Calculated properties

r2SCAN+U+rVV10 run on Fr3Fe2Cl8 (C2/m) finished: V/N = 33 A^3/atom
DFT (r2SCAN) run on MnSn3 (Cmce) finished: V/N = 24 A^3/atom
r2SCAN+U run on Na4CoCr3O8 (C2/m) finished: V/N = 10 A^3/atom
DFT (r2SCAN) run on ordered Ni3Ga0.75Al0.25 (P4/mmm) finished: V/N = 11 A^3/atom
DFT (r2SCAN) run on TiNbPd2 (P4/mmm) finished: V/N = 16 A^3/atom
DFT (r2SCAN) run on K4CaPu3O8 (R-3m) finished: V/N = 17 A^3/atom
r2SCAN+rVV10 run on CuSI (C2/m) finished: V/N = 25 A^3/atom
DFT (r2SCAN) run on InAl5 (C2/m) finished: V/N = 18 A^3/atom
DFT (r2SCAN) run on ZrPd2Bi (P4/mmm) finished: V/N = 20 A^3/atom
DFT (r2SCAN) run on ZrCuSi2 (P4/nmm) finished: V/N = 15 A^3/atom
DFT (r2SCAN) run on V2MoRh (P4/mmm) finished: V/N = 14 A^3/atom
DFT (r2SCAN) run on Sc3TaRh4 (P4/mmm) finished: V/N = 16 A^3/atom
DFT (r2SCAN) run on Pd15Sn4Sb (P4/mmm) finished: V/N = 16 A^3/atom
DFT (r2SCAN) run on BaRh3Ge6 (Cmcm) finished: V/N = 19 A^3/atom
DFT (r2SCAN) run on Fe4Al3Si (P4/mmm) finished: V/N = 12 A^3/atom
DFT (r2SCAN) run on MgCdNp2O8 (Cmmm) finished: V/N = 13 A^3/atom